Relaxed structures from a DFT study of the reaction Cu(Me-amd)* → Cu* + Me-amd* on Al-terminated θ-CuAl2(001) precovered with 2.2 Me-amd per nm²

They can include metastable forms and reference structures, such as a clean host or a free molecule. Learned potentials proposed many of the starting structures, and made any amorphous part.

A slab (Al80C16Cu30H36N8), relaxed in rev-vdW-DF2 with the first 60 atoms held:
170
Lattice="13.5152 0 0 0 13.5152 0 0 0 25" pbc="T T F"
Al 2.275 0.068 6
Al 5.474 0.428 6
Al 13.447 2.275 6
Al 3.131 2.635 6
Al 7.681 2.771 6
Al 10.88 3.131 6
Al 5.338 4.978 6
Al 8.537 5.338 6
Al 13.087 5.474 6
Al 2.771 5.834 6
Al 10.744 7.681 6
Al 0.428 8.041 6
Al 4.978 8.177 6
Al 8.177 8.537 6
Al 2.635 10.384 6
Al 5.834 10.744 6
Al 10.384 10.88 6
Al 0.068 11.24 6
Al 8.041 13.087 6
Al 11.24 13.447 6
Cu 0 0 7.218
Cu 9.461 1.352 7.218
Cu 5.406 2.703 7.218
Cu 1.352 4.055 7.218
Cu 10.812 5.406 7.218
Cu 6.758 6.758 7.218
Cu 2.703 8.109 7.218
Cu 12.164 9.461 7.218
Cu 8.109 10.812 7.218
Cu 4.055 12.164 7.218
Al 3.987 0.924 8.435
Al 7.186 1.284 8.435
Al 11.736 1.419 8.435
Al 1.419 1.779 8.435
Al 9.393 3.627 8.435
Al 12.591 3.987 8.435
Al 3.627 4.122 8.435
Al 6.826 4.482 8.435
Al 1.284 6.33 8.435
Al 4.482 6.69 8.435
Al 9.033 6.826 8.435
Al 12.232 7.186 8.435
Al 6.69 9.033 8.435
Al 9.889 9.393 8.435
Al 0.924 9.529 8.435
Al 4.122 9.889 8.435
Al 12.096 11.736 8.435
Al 1.779 12.096 8.435
Al 6.33 12.232 8.435
Al 9.529 12.591 8.435
Cu 0 0 9.653
Cu 9.461 1.352 9.653
Cu 5.406 2.703 9.653
Cu 1.352 4.055 9.653
Cu 10.812 5.406 9.653
Cu 6.758 6.758 9.653
Cu 2.703 8.109 9.653
Cu 12.164 9.461 9.653
Cu 8.109 10.812 9.653
Cu 4.055 12.164 9.653
Al 2.273 0.049 10.827
Al 13.413 2.266 10.812
Al 3.149 2.581 10.775
Al 7.691 2.72 10.818
Al 10.869 3.131 10.849
Al 8.547 5.274 10.754
Al 13.085 5.5 10.768
Al 2.789 5.818 10.825
Al 0.395 8.047 10.841
Al 4.971 8.192 10.789
Al 8.216 8.53 10.781
Al 2.567 10.386 10.759
Al 5.822 10.767 10.832
Al 10.379 10.944 10.756
Al 0.043 11.24 10.836
Al 11.233 13.467 10.806
Al 5.488 0.404 10.854
Al 5.356 4.937 10.88
Al 10.781 7.681 10.854
Al 8.013 13.112 10.863
Cu 9.483 1.337 12.139
Cu 1.384 4.027 12.108
Cu 6.754 6.69 12.136
Cu 2.626 8.08 12.127
Cu 12.146 9.491 12.122
Cu 4.013 12.145 12.089
Cu 13.5 13.51 12.148
Cu 5.464 2.643 12.19
Cu 10.835 5.428 12.2
Cu 8.032 10.879 12.168
Al 1.657 1.696 12.977
Al 12.613 3.862 12.971
Al 7.254 4.355 12.989
Al 1.031 6.324 12.993
Al 9.04 6.932 12.989
Al 6.583 8.996 12.99
Al 9.832 9.448 13.017
Al 4.089 9.84 13.006
Al 1.7 11.842 13.021
Al 11.803 11.815 12.985
Al 3.656 4.099 13.09
Al 4.433 6.626 13.076
Al 7.251 1.274 13.265
Al 11.713 1.29 13.294
Al 6.185 12.181 13.286
Al 4.173 0.767 13.363
Al 12.077 7.352 13.43
Al 0.79 9.317 13.366
Al 9.265 12.706 13.396
Al 9.781 3.428 13.479
N 7.502 1.317 15.21
N 5.736 11.997 15.197
H 13.213 13.408 15.166
N 4.297 0.332 15.281
N 11.731 1.367 15.254
H 5.96 2.727 15.264
N 12.018 7.917 15.332
N 0.614 8.925 15.278
N 8.92 12.969 15.309
N 10.272 3.196 15.387
H 2.677 9.243 15.392
H 7.25 10.569 15.362
H 10.136 7.034 15.53
H 9.883 11.128 15.545
H 3.331 2.159 15.617
H 9.14 4.941 15.597
C 4.851 12.763 15.848
C 8.257 0.46 15.905
C 12.762 0.561 15.914
C 6.714 2.307 15.945
C 13.027 8.553 15.944
C 6.382 10.916 15.94
C 11.12 2.326 15.962
C 3.479 1.199 16.133
C 10.82 7.652 16.124
C 1.799 9.297 16.056
H 5.718 10.044 16.081
C 9.778 4.295 16.218
C 9.61 12 16.161
H 2.472 0.78 16.321
H 0.056 1.184 16.335
H 7.33 3.147 16.305
H 10.269 8.578 16.374
H 1.75 10.332 16.443
H 10.598 4.908 16.623
H 10.551 12.399 16.579
H 12.356 13.443 16.723
H 6.181 1.865 16.802
H 1.979 8.602 16.892
H 6.747 11.248 16.928
H 8.98 11.641 16.991
H 3.961 1.407 17.103
H 9.158 3.949 17.064
H 11.044 7.116 17.063
C 4.441 12.38 17.255
C 8.363 0.616 17.407
C 11.469 2.5 17.422
C 12.905 8.865 17.419
H 4.496 11.294 17.397
H 12.287 3.237 17.518
H 3.415 12.7 17.463
H 11.91 9.277 17.639
H 8.231 1.661 17.708
H 0.137 9.595 17.743
H 9.337 0.273 17.774
H 7.589 0.023 17.924
H 11.813 1.566 17.876
H 10.622 2.876 18.006
H 13.021 7.957 18.034
H 5.093 12.847 18.012
